[r2SCAN+SOC] HfTiN (space group P3m1): density of electronic states g(E) within roughly 0.2 eV on either side of the Fermi level = 0.841 states/eV per atom, Fermi velocity averaged over the Fermi surface = 2.596 10⁵ m/s
[PET-OMat-S+D3(BJ) (machine-learned potential)] In₅Ga₃Te₄Se₄ (space group Cm), neutral Se vacancy (site 1 of 4), 48-atom cell, from the pure elements: formation energy E_f = 2.18 eV
[r²SCAN] YNiSiN, (100)-oriented film, about 7 Å thick (on the ordered crystal's own axes), with Cu for the outermost Ni (remark: doubtful): net spin moment = 0.08 μB/atom
[HSE12] GaAlBi₂(110) (space group I4̄2d), 6.7 Å film: IP = 4.63 eV
[HSE] YbCeSe3 (space group Cmcm), (100) surface, 6.0 Å film: conduction band minimum below the vacuum level = 4.77 eV
[r²SCAN] Cs₂LiAgBr₄ (space group P4mm): cell volume per atom = 34.9 Å³ per atom
[GGA-PBEsol] Ta₂NbSiC₄(112̄0) (space group P3m1), 4.9 Å film: density of electronic states g(E) within roughly 0.2 eV on either side of the Fermi level = 0.223 states/eV per atom
[HISS] Hf₂Zr₂NbS₁₀ (space group P3m1): density of electronic states g(E) within roughly 0.4 eV on either side of the Fermi level = 0.144 states/eV per atom
[HSE06@PBE] Li2HCl (space group R-3m), (11-20) surface, 5.0 Å film: theoretical energy band gap = 4.37 eV
[r2SCAN+D3(BJ)-ATM] HfSn₃S₆Se₂ (space group C2/m), As atom occupying a S lattice site (next to 3 Sn), 1 in 12: total spin magnetic moment of the cell = 1 μ_B, max. atomic spin moment m_s = 0.368 μ_B
[DFT-LDA] YAgOSe(112̄0) (space group R3̄m), 5.9 Å film (remark: doubtful: it includes the strain energy of another functional's geometry): surface energy = 0.91 J/m²
[GGA-PBEsol] Tl5Te3 (space group I4/mcm), S substituting for Te (10-fold site), 1 in 12: ΔE_sub = 0.16 eV
[GGA-PBEsol] Ir₂Co₄Pt(100) (space group Imm2), 5.2 Å film: density of electronic states g(E) within roughly 0.2 eV on either side of the Fermi level = 1.421 states/eV per atom, spin polarization around the Fermi energy = -20.81 %, max. atomic spin moment m_s = 1.925 μ_B
[HSE] TaNb₅Ru₆(010) (space group Immm), 10.3 Å film: work function Φ = 3.91 eV
[HSE03+SOC] HfTeSe₄ (space group C2/m), 2D sheet, 1 layer: conduction band minimum below the vacuum level = 4.58 eV
[r²SCAN] Cd₃Hg₂SeTe₄(112̄0) (space group R3m), 6.8 Å film: theoretical minimum direct band gap = 1.470 eV
[r²SCAN] Cu₂RhSe₄(001) (space group P2/m), 5.7 Å film: surface energy = 0.54 J/m²
[r²SCAN] MoRu₂ (space group P3m1), Mn atom occupying a Mo lattice site (site 2 of 4), 25% Mn: density of electronic states g(E) within roughly 0.4 eV on either side of the Fermi level = 0.881 states/eV per atom
[GGA-PBEsol] BaPt2Sb2 (space group C2/m), (110) surface, 9.5 Å film: work function Φ = 3.85 eV
[vdW-DF3-opt1] Ca3Al2O6 (space group I4/mmm), (101) surface, 7.2 Å film: conduction band minimum below the vacuum level = 2.50 eV
[MACE-MPA-0 (machine-learned potential)] Sr₂Cu₃S₄O (space group Imm2): E_form = -0.94 eV per atom
[GGA-PBEsol] Cu₇GaAl₄ (space group P1̄), neutral Ga antisite on the Al site (next to 4 Al and 8 Cu), 24-atom cell, from the pure elements: formation energy E_f = 0.23 eV
[HSE] CaLa₂O₂(101) (space group I4/mmm), 12.0 Å film: work function Φ = 2.03 eV
[r²SCAN] CuZn₈ (space group I4/mmm), Mg atom occupying a Zn lattice site (next to 2 Cu and 10 Zn), 1 in 24: ΔE_sub = -0.09 eV
[MACE-MPA-0 (machine-learned potential)] HfTiSe4 (space group Imma), (110) surface, 5.2 Å film: surface energy = 0.26 J/m²
[GGA-PBEsol] CsBiN (space group C2/m), As atom occupying a N lattice site, 1 in 8: density of electronic states g(E) within roughly 0.4 eV on either side of the Fermi level = 0.542 states/eV per atom
[GGA-PBEsol] Hf₂VCN₂(112̄0) (space group P3m1), 4.7 Å film: surface energy = 3.18 J/m²
[r²SCAN] Sc6CuTe2 (space group P-62m): C33 = 116.9 GPa, C44 = 59.31 GPa, ν_H = 0.241, speed of sound (longitudinal, polycrystalline) = 5.309 km/s, shear sound speed (polycrystalline) = 3.100 km/s, Debye temperature from elastic constants = 365.7 K
[r²SCAN] Ta₂NbW₅ (space group P4̄m2), Sc atom occupying a Nb lattice site, 1 in 4: density of electronic states g(E) within roughly 0.4 eV on either side of the Fermi level = 0.618 states/eV per atom
[r²SCAN] Pb₇S₂Se₅ (space group C2/m), Bi atom occupying a S lattice site, 1 in 6: lattice constant a = 7.523 angstrom, unit-cell parameter b = 4.344 angstrom, c = 24.95 angstrom, average bond length at the dopant site (6 nearest neighbors) = 3.148 angstrom, ΔV_atom/V_atom = 1.124 %
[GGA-PBEsol] Ta₃W₄Mo (space group P4/mmm): density of electronic states g(E) within roughly 0.4 eV on either side of the Fermi level = 0.527 states/eV per atom
[GAM] SrPdCuGe₂ (space group I4̄m2): density of electronic states g(E) within roughly 0.4 eV on either side of the Fermi level = 0.457 states/eV per atom